Relaxed structures from a DFT study of Cu substituting for Si at the coincidence interface of tetragonal MoSi2(110) with N-terminated TiN(111)

They can include metastable forms and reference structures, such as a clean host or a free molecule. Learned potentials proposed many of the starting structures, and made any amorphous part.

A periodic cell (CuMo26N36Si51Ti27), relaxed in r2SCAN with the first 30 atoms held:
141
Lattice="9.0347 0 0 4.4959 7.8367 0 1.022 0.5919 23.6454" pbc="T T T"
Ti 1.481 0.875 19.153
Ti 4.508 0.895 19.246
Ti 7.517 0.874 19.198
Ti 2.994 3.488 19.2
Ti 5.972 3.499 19.177
Ti 9.009 3.476 19.153
Ti 4.486 6.066 19.177
Ti 10.533 6.091 19.246
Ti 7.482 6.087 19.255
N 4.514 2.606 20.216
N 9.011 5.101 20.225
N 6.029 5.245 20.211
N 12.02 5.245 20.216
N 7.388 7.903 20.225
N 10.524 2.616 20.314
N 10.594 7.89 20.313
N 7.52 2.629 20.369
N 13.536 7.84 20.369
Mo 9.047 1.76 21.849
Si 6.799 3.035 22.034
Si 11.227 3.023 22.005
Si 9.047 4.551 21.963
Si 13.53 7.013 22.034
Si 6.929 8.209 21.963
Si 11.17 8.223 22.036
Mo 4.515 1.828 22.251
Mo 6.718 5.645 22.257
Mo 11.346 5.633 22.251
Si 4.536 4.381 22.397
Si 8.975 6.952 22.472
Si 6.916 0.526 0.719
Si 9.106 1.795 0.664
Mo 6.883 3.108 0.74
Mo 4.6 7.049 0.741
Si 2.36 0.537 0.773
Si 4.625 1.806 0.774
Mo 2.344 3.111 0.817
Si 4.636 4.439 0.825
Si 9.155 4.405 0.773
Si 11.382 5.739 0.774
Mo 9.149 7.052 0.813
Si 6.845 5.718 0.865
Mo 3.503 1.159 3.038
Mo 8.02 1.165 3.014
Si 5.776 2.474 3.021
Si 10.274 2.471 3.043
Si 3.467 3.761 3.042
Si 8 3.759 3.028
Mo 5.744 5.08 3.039
Mo 10.262 5.087 3.038
Si 12.534 6.404 3.021
Si 5.721 7.694 3.028
Si 8.025 6.402 3.054
Si 10.26 7.696 3.051
Si 2.384 0.522 5.302
Si 6.913 0.524 5.302
Si 4.625 1.814 5.306
Si 9.138 1.813 5.323
Mo 2.366 3.123 5.279
Mo 6.888 3.121 5.284
Si 4.627 4.433 5.306
Si 9.153 4.434 5.302
Si 6.866 5.729 5.292
Si 11.389 5.734 5.306
Mo 4.614 7.047 5.284
Mo 9.141 7.048 5.288
Mo 3.493 1.18 7.537
Mo 5.749 5.083 7.515
Mo 10.276 5.068 7.538
Si 8.009 6.392 7.521
Mo 8.051 1.183 7.556
Si 5.779 2.48 7.588
Si 10.264 2.466 7.607
Si 3.465 3.76 7.573
Si 8.014 3.782 7.586
Si 12.541 6.404 7.588
Si 5.747 7.695 7.586
Si 10.296 7.716 7.59
Si 4.601 4.418 9.727
Mo 9.123 7.037 9.665
Si 2.469 0.454 9.815
Si 4.692 1.766 9.789
Mo 2.371 3.127 9.834
Mo 6.836 3.249 9.816
Si 9.137 4.542 9.816
Si 6.912 5.757 9.758
Si 11.38 5.817 9.79
Mo 4.699 6.938 9.816
Cu 6.889 0.51 9.98
Si 9.023 1.747 9.989
Mo 1.404 0.907 12.013
Mo 9.001 3.392 12.014
Si 3.049 3.519 12.137
Si 6.047 3.513 12.149
Si 4.536 6.122 12.149
Si 9.101 7.025 12.09
N 4.526 2.817 12.975
N 12.21 5.149 12.975
N 5.867 5.151 13.027
N 7.344 2.706 13.114
N 10.72 2.728 13.084
N 9.029 5.345 13.061
N 13.516 7.649 13.114
N 7.609 7.797 13.061
N 10.378 7.764 13.186
Ti 9.008 1.737 14.092
Ti 5.997 1.648 14.237
Ti 11.928 7.006 14.237
Ti 3.033 1.68 14.302
Ti 7.577 4.424 14.286
Ti 10.481 4.418 14.302
Ti 6.088 6.997 14.286
Ti 4.503 4.36 14.466
Ti 8.959 6.938 14.491
N 7.514 0.872 15.432
N 1.488 0.878 15.464
N 4.506 0.894 15.538
N 2.994 3.487 15.519
N 6.003 3.485 15.523
N 9.015 3.479 15.464
N 4.49 6.097 15.523
N 10.533 6.088 15.539
N 7.477 6.084 15.577
Ti 7.497 2.6 16.673
Ti 10.53 2.618 16.662
Ti 6.026 5.243 16.725
Ti 12.019 5.224 16.75
Ti 10.489 7.828 16.744
Ti 13.5 7.835 16.674
Ti 4.495 2.615 16.75
Ti 9.013 5.246 16.755
Ti 7.515 7.833 16.755
N 2.983 1.748 17.938
N 6.03 1.741 17.944
N 9.005 1.736 17.928
N 7.514 4.337 17.931
N 10.515 4.343 17.937
N 5.981 6.986 17.931
N 12.025 6.989 17.944
N 4.495 4.357 17.965
N 9.006 6.969 18.001

A periodic cell (CuMo26N36Si51Ti27), relaxed in r2SCAN with the first 30 atoms held:
141
Lattice="9.0347 0 0 4.4959 7.8367 0 1.022 0.5919 23.6454" pbc="T T T"
Ti 1.481 0.875 19.153
Ti 4.508 0.895 19.246
Ti 7.517 0.874 19.198
Ti 2.994 3.488 19.2
Ti 5.972 3.499 19.177
Ti 9.009 3.476 19.153
Ti 4.486 6.066 19.177
Ti 10.533 6.091 19.246
Ti 7.482 6.087 19.255
N 4.514 2.606 20.216
N 9.011 5.101 20.225
N 6.029 5.245 20.211
N 12.02 5.245 20.216
N 7.388 7.903 20.225
N 10.524 2.616 20.314
N 10.594 7.89 20.313
N 7.52 2.629 20.369
N 13.536 7.84 20.369
Mo 9.047 1.76 21.849
Si 6.799 3.035 22.034
Si 11.227 3.023 22.005
Si 9.047 4.551 21.963
Si 13.53 7.013 22.034
Si 6.929 8.209 21.963
Si 11.17 8.223 22.036
Mo 4.515 1.828 22.251
Mo 6.718 5.645 22.257
Mo 11.346 5.633 22.251
Si 4.536 4.381 22.397
Si 8.975 6.952 22.472
Si 6.916 0.527 0.721
Si 9.108 1.796 0.666
Mo 6.883 3.11 0.742
Mo 4.601 7.05 0.742
Si 2.36 0.538 0.775
Si 4.625 1.807 0.776
Mo 2.345 3.112 0.819
Si 4.637 4.44 0.828
Si 9.155 4.406 0.775
Si 11.382 5.74 0.776
Mo 9.149 7.053 0.814
Si 6.846 5.719 0.868
Mo 3.504 1.161 3.04
Mo 8.021 1.167 3.014
Si 5.777 2.478 3.024
Si 10.277 2.473 3.044
Si 3.47 3.764 3.048
Si 8.002 3.763 3.035
Mo 5.746 5.082 3.044
Mo 10.264 5.089 3.041
Si 12.538 6.405 3.024
Si 5.724 7.695 3.035
Si 8.024 6.402 3.057
Si 10.258 7.695 3.056
Si 2.384 0.519 5.319
Si 6.918 0.528 5.294
Si 4.623 1.816 5.3
Si 9.141 1.815 5.311
Mo 2.366 3.124 5.283
Mo 6.889 3.125 5.287
Si 4.631 4.436 5.331
Si 9.15 4.436 5.319
Si 6.872 5.734 5.312
Si 11.389 5.732 5.3
Mo 4.618 7.047 5.287
Mo 9.138 7.047 5.291
Mo 3.498 1.183 7.538
Mo 5.74 5.078 7.531
Mo 10.28 5.072 7.538
Si 10.292 7.715 7.527
Mo 8.043 1.179 7.551
Si 5.77 2.48 7.581
Si 10.273 2.471 7.605
Si 3.473 3.765 7.59
Si 7.998 3.788 7.618
Si 8.002 6.388 7.613
Si 12.536 6.397 7.581
Si 5.744 7.679 7.618
Si 4.663 4.455 9.742
Mo 9.237 7.104 9.671
Si 2.489 0.363 9.802
Si 6.903 0.519 9.816
Si 4.631 1.796 9.824
Mo 2.385 3.135 9.832
Mo 6.853 3.099 9.82
Si 9.067 4.606 9.803
Si 11.375 5.75 9.825
Mo 4.576 7.028 9.82
Si 9.089 1.786 9.954
Cu 6.954 5.782 10.107
Mo 1.407 0.88 11.995
Mo 8.978 3.408 11.995
Si 3.039 3.513 12.139
Si 6.032 3.48 12.138
Si 4.499 6.125 12.138
Si 9.138 7.048 12.077
N 4.515 2.808 12.982
N 5.854 5.144 13.011
N 12.196 5.144 12.983
N 7.336 2.701 13.118
N 10.709 2.722 13.072
N 9.044 5.345 13.056
N 13.507 7.644 13.118
N 7.617 7.811 13.056
N 10.389 7.771 13.201
Ti 9.008 1.737 14.062
Ti 5.996 1.651 14.246
Ti 11.932 7.004 14.247
Ti 3.039 1.677 14.304
Ti 7.577 4.424 14.263
Ti 10.481 4.425 14.304
Ti 6.088 6.996 14.262
Ti 4.502 4.36 14.464
Ti 8.956 6.937 14.479
N 7.515 0.873 15.431
N 1.485 0.875 15.455
N 4.504 0.891 15.539
N 2.992 3.486 15.515
N 6.001 3.487 15.524
N 9.012 3.478 15.456
N 4.49 6.095 15.523
N 10.53 6.088 15.54
N 7.475 6.083 15.57
Ti 7.498 2.602 16.671
Ti 10.526 2.617 16.66
Ti 6.024 5.242 16.723
Ti 10.482 7.824 16.743
Ti 13.502 7.835 16.671
Ti 4.491 2.616 16.753
Ti 9.014 5.241 16.752
Ti 12.017 5.22 16.753
Ti 7.511 7.836 16.752
N 2.981 1.746 17.936
N 6.029 1.74 17.943
N 9.005 1.736 17.926
N 7.513 4.338 17.929
N 10.512 4.342 17.936
N 5.981 6.984 17.929
N 12.024 6.99 17.943
N 4.495 4.357 17.964
N 9.004 6.968 17.999

A periodic cell (CuMo26N36Si51Ti27), relaxed in r2SCAN with the first 30 atoms held:
141
Lattice="9.0347 0 0 4.4959 7.8367 0 1.022 0.5919 23.6454" pbc="T T T"
Ti 1.481 0.875 19.153
Ti 4.508 0.895 19.246
Ti 7.517 0.874 19.198
Ti 2.994 3.488 19.2
Ti 5.972 3.499 19.177
Ti 9.009 3.476 19.153
Ti 4.486 6.066 19.177
Ti 10.533 6.091 19.246
Ti 7.482 6.087 19.255
N 4.514 2.606 20.216
N 9.011 5.101 20.225
N 6.029 5.245 20.211
N 12.02 5.245 20.216
N 7.388 7.903 20.225
N 10.524 2.616 20.314
N 10.594 7.89 20.313
N 7.52 2.629 20.369
N 13.536 7.84 20.369
Mo 9.047 1.76 21.849
Si 6.799 3.035 22.034
Si 11.227 3.023 22.005
Si 9.047 4.551 21.963
Si 13.53 7.013 22.034
Si 6.929 8.209 21.963
Si 11.17 8.223 22.036
Mo 4.515 1.828 22.251
Mo 6.718 5.645 22.257
Mo 11.346 5.633 22.251
Si 4.536 4.381 22.397
Si 8.975 6.952 22.472
Si 6.911 0.525 0.72
Si 9.1 1.792 0.662
Mo 6.877 3.106 0.747
Mo 4.594 7.048 0.748
Si 2.355 0.536 0.771
Si 4.618 1.804 0.774
Mo 2.34 3.11 0.823
Si 4.631 4.438 0.826
Si 9.15 4.404 0.771
Si 11.376 5.736 0.774
Mo 9.142 7.049 0.821
Si 6.837 5.715 0.865
Mo 3.491 1.157 3.05
Mo 8.009 1.161 3.026
Si 5.767 2.473 3.02
Si 10.265 2.468 3.041
Si 3.455 3.757 3.046
Si 7.989 3.755 3.029
Mo 5.734 5.077 3.048
Si 12.526 6.401 3.021
Si 5.708 7.69 3.032
Mo 10.253 5.082 3.051
Si 8.015 6.397 3.053
Si 10.248 7.691 3.052
Si 2.367 0.515 5.306
Si 6.903 0.521 5.299
Si 4.605 1.806 5.297
Si 9.124 1.807 5.316
Mo 2.351 3.115 5.311
Mo 6.874 3.119 5.298
Si 4.613 4.429 5.312
Si 9.139 4.428 5.306
Si 6.849 5.724 5.299
Si 11.371 5.726 5.302
Mo 4.6 7.04 5.302
Mo 9.123 7.042 5.301
Mo 5.724 5.075 7.547
Si 7.995 6.384 7.541
Mo 3.483 1.154 7.563
Mo 8.023 1.172 7.585
Si 5.759 2.48 7.552
Si 3.435 3.751 7.587
Si 7.995 3.775 7.585
Mo 10.247 5.08 7.556
Si 12.514 6.385 7.585
Si 5.715 7.683 7.589
Si 10.262 7.695 7.555
Si 10.265 2.47 7.656
Si 4.628 1.848 9.743
Mo 9.168 7.06 9.709
Si 2.421 0.424 9.839
Si 6.869 0.515 9.825
Mo 2.324 3.1 9.827
Mo 6.81 3.184 9.799
Si 4.583 4.417 9.754
Si 9.104 4.53 9.835
Si 6.871 5.736 9.785
Si 11.378 5.681 9.843
Mo 4.603 6.949 9.824
Si 8.965 1.735 10.017
Cu 3.889 1.032 11.717
Mo 1.308 0.94 12.003
Mo 8.997 3.356 12.005
Si 9.686 6.683 12.013
Si 5.995 3.44 12.165
Si 4.446 6.087 12.189
N 5.828 5.111 12.982
N 9.106 5.331 13.035
N 4.653 2.621 13.063
N 7.377 2.701 13.124
N 10.594 2.679 13.069
N 12.168 5.307 13.142
N 13.531 7.666 13.143
N 10.479 7.71 13.2
N 7.463 7.881 13.195
Ti 10.62 4.365 14.143
Ti 8.985 1.736 14.177
Ti 2.993 1.819 14.171
Ti 6.041 1.668 14.259
Ti 7.598 4.423 14.273
Ti 6.072 6.997 14.331
Ti 12.009 6.989 14.317
Ti 4.462 4.318 14.376
Ti 8.935 7.003 14.437
N 1.487 0.885 15.486
N 4.503 0.902 15.515
N 7.52 0.87 15.506
N 2.992 3.485 15.499
N 6.024 3.495 15.516
N 9.021 3.502 15.463
N 4.516 6.084 15.543
N 7.493 6.091 15.546
N 10.528 6.085 15.531
Ti 4.499 2.598 16.728
Ti 7.503 2.593 16.701
Ti 10.536 2.644 16.663
Ti 6.044 5.244 16.709
Ti 12.025 5.223 16.74
Ti 9.007 5.257 16.724
Ti 7.52 7.831 16.741
Ti 13.489 7.842 16.725
Ti 10.522 7.844 16.779
N 9.015 1.743 17.933
N 2.988 1.758 17.934
N 7.521 4.35 17.928
N 10.517 4.346 17.933
N 5.994 6.974 17.934
N 6.024 1.746 17.951
N 4.495 4.351 17.958
N 9.012 6.973 17.982
N 12.025 6.981 17.959

A periodic cell (CuMo26N36Si51Ti27), relaxed in r2SCAN with the first 30 atoms held:
141
Lattice="9.0347 0 0 4.4959 7.8367 0 1.022 0.5919 23.6454" pbc="T T T"
Ti 1.481 0.875 19.153
Ti 4.508 0.895 19.246
Ti 7.517 0.874 19.198
Ti 2.994 3.488 19.2
Ti 5.972 3.499 19.177
Ti 9.009 3.476 19.153
Ti 4.486 6.066 19.177
Ti 10.533 6.091 19.246
Ti 7.482 6.087 19.255
N 4.514 2.606 20.216
N 9.011 5.101 20.225
N 6.029 5.245 20.211
N 12.02 5.245 20.216
N 7.388 7.903 20.225
N 10.524 2.616 20.314
N 10.594 7.89 20.313
N 7.52 2.629 20.369
N 13.536 7.84 20.369
Mo 9.047 1.76 21.849
Si 6.799 3.035 22.034
Si 11.227 3.023 22.005
Si 9.047 4.551 21.963
Si 13.53 7.013 22.034
Si 6.929 8.209 21.963
Si 11.17 8.223 22.036
Mo 4.515 1.828 22.251
Mo 6.718 5.645 22.257
Mo 11.346 5.633 22.251
Si 4.536 4.381 22.397
Si 8.975 6.952 22.472
Si 6.914 0.523 0.72
Si 9.105 1.792 0.664
Mo 6.881 3.105 0.741
Mo 4.598 7.047 0.74
Si 2.358 0.535 0.773
Si 4.624 1.803 0.774
Mo 2.342 3.108 0.818
Si 4.634 4.436 0.826
Si 9.151 4.402 0.772
Si 11.38 5.736 0.774
Mo 9.146 7.049 0.814
Si 6.843 5.714 0.866
Mo 3.499 1.154 3.04
Mo 8.016 1.16 3.014
Si 5.772 2.47 3.023
Si 10.271 2.465 3.041
Si 3.465 3.755 3.046
Si 7.994 3.753 3.036
Mo 5.741 5.074 3.041
Mo 10.259 5.081 3.039
Si 12.532 6.398 3.021
Si 5.719 7.689 3.033
Si 8.019 6.395 3.051
Si 10.257 7.691 3.051
Si 2.377 0.513 5.318
Si 6.909 0.519 5.304
Si 4.62 1.808 5.306
Si 9.131 1.804 5.311
Mo 2.359 3.114 5.286
Mo 6.881 3.113 5.291
Si 4.623 4.422 5.32
Si 9.148 4.425 5.301
Si 6.859 5.72 5.297
Si 11.385 5.723 5.298
Mo 4.608 7.038 5.284
Mo 9.134 7.038 5.28
Mo 3.483 1.148 7.519
Mo 5.739 5.075 7.534
Mo 10.267 5.07 7.523
Si 8.004 6.377 7.522
Si 10.265 7.709 7.538
Mo 8.037 1.161 7.575
Si 10.268 2.456 7.613
Si 3.452 3.734 7.592
Si 8.007 3.764 7.578
Si 12.532 6.382 7.578
Si 5.743 7.688 7.599
Si 5.747 2.465 7.654
Si 4.602 4.34 9.721
Mo 9.172 6.999 9.654
Si 2.546 0.479 9.83
Si 6.794 0.555 9.781
Mo 2.292 3.182 9.845
Mo 6.913 3.216 9.826
Si 9.124 4.531 9.808
Si 6.904 5.761 9.763
Si 11.38 5.757 9.811
Mo 4.644 6.958 9.814
Si 9.065 1.749 9.986
Cu 4.649 1.812 10.047
Mo 1.449 0.932 12.007
Mo 8.998 3.411 12.035
Si 3.04 3.546 12.134
Si 6.044 3.517 12.141
Si 4.534 6.144 12.143
Si 9.131 7.01 12.08
N 4.521 2.825 12.968
N 5.867 5.157 13.017
N 12.213 5.169 12.979
N 7.338 2.708 13.112
N 10.723 2.743 13.089
N 9.04 5.346 13.057
N 13.537 7.668 13.113
N 7.614 7.789 13.059
N 10.385 7.767 13.189
Ti 9.008 1.745 14.087
Ti 5.999 1.656 14.237
Ti 11.931 7.014 14.235
Ti 3.037 1.685 14.292
Ti 7.583 4.423 14.28
Ti 10.49 4.424 14.318
Ti 6.095 6.998 14.288
Ti 4.507 4.37 14.464
Ti 8.956 6.947 14.483
N 7.517 0.878 15.43
N 1.491 0.882 15.461
N 4.508 0.897 15.538
N 2.999 3.492 15.519
N 6.005 3.49 15.522
N 9.018 3.482 15.467
N 4.495 6.103 15.52
N 10.536 6.096 15.54
N 7.482 6.087 15.576
Ti 4.493 2.619 16.747
Ti 7.5 2.603 16.672
Ti 10.532 2.621 16.663
Ti 6.029 5.243 16.726
Ti 10.495 7.829 16.743
Ti 13.503 7.836 16.674
Ti 9.014 5.25 16.755
Ti 12.026 5.23 16.753
Ti 7.516 7.839 16.756
N 2.984 1.749 17.938
N 6.03 1.744 17.943
N 9.006 1.738 17.927
N 7.517 4.339 17.931
N 10.516 4.346 17.937
N 5.984 6.987 17.93
N 12.026 6.992 17.944
N 4.497 4.358 17.964
N 9.007 6.971 17.999

A periodic cell (CuMo26N36Si51Ti27), relaxed in r2SCAN with the first 30 atoms held:
141
Lattice="9.0347 0 0 4.4959 7.8367 0 1.022 0.5919 23.6454" pbc="T T T"
Ti 1.481 0.875 19.153
Ti 4.508 0.895 19.246
Ti 7.517 0.874 19.198
Ti 2.994 3.488 19.2
Ti 5.972 3.499 19.177
Ti 9.009 3.476 19.153
Ti 4.486 6.066 19.177
Ti 10.533 6.091 19.246
Ti 7.482 6.087 19.255
N 4.514 2.606 20.216
N 9.011 5.101 20.225
N 6.029 5.245 20.211
N 12.02 5.245 20.216
N 7.388 7.903 20.225
N 10.524 2.616 20.314
N 10.594 7.89 20.313
N 7.52 2.629 20.369
N 13.536 7.84 20.369
Mo 9.047 1.76 21.849
Si 6.799 3.035 22.034
Si 11.227 3.023 22.005
Si 9.047 4.551 21.963
Si 13.53 7.013 22.034
Si 6.929 8.209 21.963
Si 11.17 8.223 22.036
Mo 4.515 1.828 22.251
Mo 6.718 5.645 22.257
Mo 11.346 5.633 22.251
Si 4.536 4.381 22.397
Si 8.975 6.952 22.472
Si 6.915 0.526 0.719
Si 9.107 1.795 0.663
Mo 6.882 3.108 0.74
Mo 4.6 7.049 0.74
Si 2.359 0.537 0.774
Si 4.624 1.806 0.774
Mo 2.343 3.111 0.817
Si 4.634 4.438 0.827
Si 9.153 4.405 0.774
Si 11.381 5.739 0.775
Mo 9.148 7.052 0.812
Si 6.844 5.717 0.867
Mo 3.5 1.159 3.038
Mo 8.018 1.165 3.011
Si 5.772 2.475 3.023
Si 10.275 2.472 3.048
Si 3.465 3.76 3.046
Si 7.998 3.759 3.029
Mo 5.742 5.079 3.041
Mo 10.261 5.086 3.038
Si 12.533 6.401 3.023
Si 5.72 7.692 3.029
Si 10.258 7.695 3.049
Si 8.02 6.399 3.055
Si 2.381 0.521 5.302
Si 6.911 0.524 5.294
Si 4.618 1.818 5.309
Si 9.134 1.811 5.308
Mo 2.363 3.122 5.291
Mo 6.885 3.118 5.283
Si 4.619 4.429 5.317
Si 9.15 4.432 5.302
Si 6.861 5.727 5.312
Si 11.388 5.727 5.309
Mo 4.61 7.046 5.283
Mo 9.137 7.045 5.278
Mo 3.498 1.165 7.536
Mo 5.761 5.09 7.507
Mo 10.265 5.081 7.536
Si 8.009 6.392 7.526
Si 10.283 7.709 7.537
Mo 8.032 1.173 7.554
Si 5.769 2.504 7.587
Si 10.273 2.471 7.59
Si 8.01 3.771 7.594
Si 12.556 6.384 7.588
Si 5.736 7.697 7.593
Si 3.489 3.775 7.684
Si 6.842 5.716 9.728
Mo 9.164 7.062 9.668
Si 2.478 0.433 9.825
Si 6.874 0.502 9.813
Si 4.625 1.893 9.757
Mo 2.292 3.081 9.841
Mo 6.911 3.128 9.819
Si 9.123 4.561 9.826
Si 11.456 5.697 9.758
Mo 4.632 7.064 9.819
Si 9.089 1.785 9.964
Cu 4.598 4.417 10.055
Mo 1.421 0.894 12.025
Mo 8.998 3.413 12.026
Si 3.07 3.531 12.123
Si 6.03 3.511 12.13
Si 4.526 6.108 12.13
Si 9.124 7.04 12.088
N 4.525 2.811 12.988
N 5.87 5.153 13.029
N 12.204 5.151 12.988
N 7.341 2.707 13.109
N 10.727 2.732 13.078
N 9.034 5.349 13.051
N 13.515 7.646 13.109
N 7.616 7.8 13.051
N 10.387 7.769 13.195
Ti 9.007 1.736 14.088
Ti 6.003 1.657 14.235
Ti 11.94 7.008 14.235
Ti 3.035 1.686 14.303
Ti 7.579 4.421 14.279
Ti 10.488 4.416 14.304
Ti 6.086 6.999 14.278
Ti 4.508 4.363 14.463
Ti 8.96 6.938 14.486
N 7.516 0.873 15.432
N 1.488 0.877 15.463
N 4.507 0.893 15.539
N 2.995 3.487 15.519
N 6.006 3.486 15.524
N 9.016 3.479 15.464
N 4.492 6.098 15.524
N 10.533 6.09 15.54
N 7.479 6.085 15.574
Ti 4.495 2.614 16.75
Ti 7.499 2.602 16.672
Ti 10.528 2.618 16.663
Ti 6.028 5.244 16.723
Ti 12.017 5.223 16.749
Ti 10.489 7.829 16.744
Ti 13.502 7.836 16.673
Ti 9.015 5.243 16.757
Ti 7.513 7.837 16.757
N 2.984 1.748 17.938
N 6.03 1.742 17.943
N 9.005 1.736 17.928
N 7.514 4.338 17.931
N 10.515 4.344 17.938
N 5.982 6.985 17.931
N 12.026 6.989 17.943
N 4.496 4.357 17.963
N 9.006 6.969 17.998

A periodic cell (CuMo26N36Si51Ti27), relaxed in r2SCAN with the first 30 atoms held:
141
Lattice="9.0347 0 0 4.4959 7.8367 0 1.022 0.5919 23.6454" pbc="T T T"
Ti 1.481 0.875 19.153
Ti 4.508 0.895 19.246
Ti 7.517 0.874 19.198
Ti 2.994 3.488 19.2
Ti 5.972 3.499 19.177
Ti 9.009 3.476 19.153
Ti 4.486 6.066 19.177
Ti 10.533 6.091 19.246
Ti 7.482 6.087 19.255
N 4.514 2.606 20.216
N 9.011 5.101 20.225
N 6.029 5.245 20.211
N 12.02 5.245 20.216
N 7.388 7.903 20.225
N 10.524 2.616 20.314
N 10.594 7.89 20.313
N 7.52 2.629 20.369
N 13.536 7.84 20.369
Mo 9.047 1.76 21.849
Si 6.799 3.035 22.034
Si 11.227 3.023 22.005
Si 9.047 4.551 21.963
Si 13.53 7.013 22.034
Si 6.929 8.209 21.963
Si 11.17 8.223 22.036
Mo 4.515 1.828 22.251
Mo 6.718 5.645 22.257
Mo 11.346 5.633 22.251
Si 4.536 4.381 22.397
Si 8.975 6.952 22.472
Si 6.91 0.508 0.721
Si 9.099 1.777 0.661
Mo 6.877 3.088 0.749
Si 2.355 0.521 0.771
Si 4.618 1.789 0.775
Mo 2.339 3.095 0.823
Si 4.633 4.422 0.825
Si 9.148 4.389 0.769
Si 11.375 5.721 0.775
Mo 4.593 7.032 0.75
Mo 9.142 7.034 0.821
Si 6.838 5.699 0.864
Mo 8.007 1.131 3.028
Si 5.766 2.442 3.021
Si 10.264 2.439 3.039
Si 3.455 3.728 3.044
Si 7.986 3.725 3.031
Mo 5.733 5.048 3.049
Mo 10.25 5.055 3.05
Si 12.525 6.373 3.021
Si 5.708 7.66 3.029
Mo 3.492 1.125 3.05
Si 8.013 6.368 3.052
Si 10.247 7.662 3.054
Si 2.365 0.474 5.298
Si 6.897 0.477 5.303
Si 4.604 1.767 5.306
Si 9.118 1.762 5.31
Mo 2.348 3.071 5.303
Mo 6.871 3.071 5.303
Si 4.615 4.386 5.308
Si 9.136 4.383 5.299
Si 6.85 5.682 5.304
Si 11.371 5.682 5.296
Mo 4.599 7 5.304
Mo 9.12 6.999 5.307
Mo 5.731 5.017 7.548
Mo 10.256 5.01 7.538
Si 8.005 6.34 7.546
Mo 3.477 1.113 7.558
Mo 8.011 1.109 7.601
Si 5.748 2.417 7.592
Si 10.251 2.407 7.61
Si 3.448 3.705 7.582
Si 7.983 3.711 7.582
Si 12.521 6.325 7.57
Si 5.732 7.632 7.593
Si 10.244 7.635 7.574
Mo 9.144 6.966 9.691
Si 6.957 0.327 9.82
Si 4.529 1.766 9.784
Mo 2.34 3.09 9.841
Mo 6.815 3.11 9.841
Si 4.598 4.371 9.782
Si 9.092 4.471 9.767
Si 6.882 5.668 9.767
Si 11.35 5.655 9.811
Mo 4.642 6.906 9.804
Si 2.451 0.347 9.87
Si 9.044 1.71 9.986
Cu 5.683 0.936 11.589
Mo 1.403 0.946 12.032
Mo 9.004 3.475 12.013
Si 3.054 3.548 12.146
Si 6.053 3.534 12.167
Si 4.527 6.137 12.155
N 4.524 2.836 12.987
N 5.868 5.169 13.024
N 12.215 5.169 12.98
N 7.379 2.756 13.143
N 10.714 2.769 13.081
N 13.516 7.681 13.111
N 7.461 7.906 13.13
N 9.038 5.174 13.159
N 10.504 7.883 13.228
Ti 8.91 6.966 14.049
Ti 8.995 1.762 14.124
Ti 11.927 7.046 14.246
Ti 3.014 1.725 14.326
Ti 6.012 1.701 14.315
Ti 10.511 4.435 14.35
Ti 6.057 7.004 14.322
Ti 7.546 4.436 14.352
Ti 4.51 4.386 14.486
N 1.481 0.904 15.473
N 4.505 0.886 15.503
N 7.53 0.898 15.463
N 3.004 3.508 15.54
N 6.015 3.508 15.544
N 9.023 3.492 15.478
N 4.494 6.122 15.534
N 7.536 6.142 15.513
N 10.516 6.129 15.502
Ti 7.512 2.618 16.712
Ti 10.536 2.638 16.692
Ti 6.026 5.256 16.735
Ti 9.024 5.293 16.716
Ti 7.547 7.837 16.709
Ti 10.485 7.832 16.71
Ti 13.506 7.858 16.699
Ti 4.502 2.663 16.758
Ti 12.058 5.234 16.762
N 6.028 1.745 17.943
N 9.011 1.746 17.939
N 2.993 1.75 17.933
N 7.528 4.362 17.93
N 10.516 4.365 17.933
N 5.999 7 17.927
N 12.02 7 17.943
N 4.503 4.368 17.981
N 9.013 6.984 17.984
